Q: What does r²SCAN+rVV10 give for HfW<sub>2</sub>O<sub>8</sub> (space group P-3m1, No. 164)?
A: The theoretical band gap E<sub>g</sub> is 4.21 eV.

Task: estimate the HSE06 result for a BaTiO<sub>3</sub>(001) slab (space group P2<sub>1</sub>/m, No. 11) (18.9 Å film).
Answer: theoretical direct gap E<sub>g</sub>,dir 5.355 eV
In the lab, bulk BaTiO3 (tetragonal, P4mm) shows a smallest direct gap of 3.05 eV (single crystal, 298 K, from k^2 extrapolation, optical absorption edge).

Task: estimate the HSE06 result for Sb substituting for Te in AgCuGa2Se2Te2 (space group C2) (1 in 10).
Answer: theoretical maximum bandgap in the neighbourhood of the Fermi energy 0.814 eV and theoretical E<sub>gap</sub> (HOMO-LUMO) 0.000 eV

Q: What does r²SCAN+SOC give for Rh<sub>2</sub>ZnGe (space group Fm-3m, No. 225)?
A: The mean density of states in a window of roughly ±0.4 eV centred on E<sub>F</sub> is 0.472 states/eV per atom.

Q: What does HISS give for EuCu2Al (space group C2/m)?
A: The atomic volume is 21.1 Å3/atom.

Q: What does HSEsol+SOC give for an ultrathin sheet of Sr<sub>2</sub>TeBr<sub>2</sub> (space group R-3m, No. 166) (3 layers)?
A: The conduction band minimum below the vacuum level is 2.78 eV.

Task: estimate the evGW0@r²SCAN result for Ca-site Sn in rock salt CaO (1 in 16).
Answer: theoretical maximum bandgap in the neighbourhood of the Fermi energy 3.958 eV and theoretical E<sub>gap</sub> (HOMO-LUMO) 3.958 eV
In the lab, undoped CaO (NaCl type, Fm-3m) shows a band gap of 7.0 eV (approximate value).

Q: What does PBEsol give for RhCoNi<sub>2</sub>Ag<sub>2</sub> (space group P1, No. 1)?
A: The lattice constant a is 2.663 angstrom, the b-axis length is 5.116 angstrom, the unit-cell edge length c is 6.212 angstrom, the theoretical density is 10.43 g cm⁻³, the mean nearest-neighbor separation is 2.495 angstrom and the average distance between Co and its 12 nearest neighbours is 2.609 angstrom.

Task: estimate the r2SCAN result for C-site B (next to 1 Si and 3 W) in NbWSi<sub>2</sub>C<sub>4</sub> (space group P3m1, No. 156) (1 in 16).
Answer: lattice constant a 3.157 angstrom, unit-cell edge length c 11.08 angstrom, avg. dopant–NN distance (4 neighbors) 2.095 angstrom and volumetric strain based on volume per atom 0.911 %

Task: estimate the PET-OMat-S (machine-learned potential) result for Co3IrAl3Ga (space group Pmmm).
Answer: G<sub>VRH</sub> 89.95 GPa, Hill-averaged Young's modulus 232.0 GPa, maximum phonon frequency at Γ (simulation cell) 393.9 cm^-1, E<sub>mix</sub> (ref. Co<sub>3</sub>IrAl<sub>4</sub> and Co<sub>3</sub>IrGa<sub>4</sub>, both Pmmm) -16.23 meV atom⁻¹, Poisson's ratio (Hill) 0.289 and polycrystalline longitudinal sound velocity 5.882 km s⁻¹

Task: estimate the PBEsol result for Zn-site Mo in stannite-type Cu<sub>2</sub>ZnSnS<sub>4</sub> (1 in 5) (remark: doubtful: the moment doesn't fit the electron count, so bands are partly filled on this k-mesh).
Answer: total spin magnetic moment of the cell 1.05 μB and largest atomic spin magnetic moment 0.594 μB

Task: estimate the v2-sregTM result for a Zr<sub>5</sub>Mo(110) slab (space group P4/mmm, No. 123) (4.7 Å film).
Answer: electron work function 4.09 eV

Task: estimate the HSE06 result for a substitutional Mg atom in gray tin (Sn) (1 in 32).
Answer: ΔE<sub>sub</sub> 1.12 eV

Task: estimate the MACE-MPA-0+D3(BJ) (machine-learned potential) result for a neutral O interstitial in CsRb2IrO4 (space group I-4m2) (32-atom cell, from the pure elements).
Answer: formation enthalpy -0.68 eV

Task: estimate the HISS result for a LaPdAgSn<sub>2</sub>(100) slab (space group P4/nmm, No. 129) (9.1 Å film) (remark: doubtful: it includes the strain energy of another functional's geometry).
Answer: surface energy γ 1.09 J m-2

Q: What does HSE06 give for the (001) surface of TaGe (space group P213) (7.6 Å film)?
A: The electron work function is 4.20 eV.

Q: What does r2SCAN give for a BaPd<sub>2</sub>Al<sub>5</sub>(010) slab (space group Immm, No. 71) (7.3 Å film)?
A: The theoretical band gap E<sub>g</sub> is 0.00 eV.

Task: estimate the r²SCAN+D3(BJ) result for an ultrathin sheet of TiMoS<sub>4</sub> (space group Cm, No. 8) (2 layers) (remark: doubtful).
Answer: conduction band minimum below the vacuum level 6.18 eV

Task: estimate the r2SCAN result for a neutral Te vacancy (site 2 of 2) in Hf<sub>3</sub>Se<sub>4</sub>Te<sub>2</sub> (space group P3m1, No. 156) (36-atom cell, from the pure elements) (remark: doubtful: it includes the strain energy of another functional's geometry).
Answer: formation enthalpy 3.19 eV

Task: estimate the HISS result for Hf<sub>4</sub>Mn<sub>2</sub>FeCo<sub>5</sub> (space group C2/m, No. 12).
Answer: theoretical band gap E<sub>g</sub> 0.00 eV

Task: estimate the GAM result for Ca-site In (site 1 of 2) in NaCa<sub>2</sub>AgBr<sub>6</sub> (space group R3, No. 146) (1 in 6) (remark: doubtful: it includes the strain energy of another functional's geometry).
Answer: ΔE<sub>sub</sub> 3.94 eV

Task: estimate the r²SCAN+SOC result for Ba-site Sr in BaNb<sub>4</sub>O<sub>6</sub> (space group P4/mmm, No. 123) (1 in 4).
Answer: mean density of states in a window of roughly ±0.4 eV centred on E<sub>F</sub> 0.232 states/eV per atom

Task: estimate the PBEsol result for Ba<sub>2</sub>SrZr<sub>2</sub>PbO<sub>9</sub> (space group P-3m1, No. 164).
Answer: formation energy per atom -2.87 eV/atom

Q: What does r2SCAN give for filled skutterudite LaRu<sub>4</sub>As<sub>12</sub> (space group Im-3, No. 204)?
A: The mean density of states in a window of roughly ±0.4 eV centred on E<sub>F</sub> is 0.426 states/eV per atom.